Computed values

gas-phase reaction MoO2HBr → MoO2 + HBr by transition-state theory on ωB97M-V//PBE0-D3(BJ) (remark: not checked against measurements; the saddle lies below the separated products; spin-contaminated; the products need a change of spin) => log10 of the high-pressure-limit unimolecular rate constant k∞ in s⁻¹ at 200 °C -16.0, log10 of the high-pressure-limit unimolecular rate constant k∞ in s⁻¹ at 300 °C -10.2, log10 of the high-pressure-limit unimolecular rate constant k∞ in s⁻¹ at 400 °C -6.1